Simulation summary

According to LDA, La4FeSb2S10 in Pbcm (remark: in its own antiferromagnetic order) has a net magnetic moment μ of 0.00 μ_B/atom.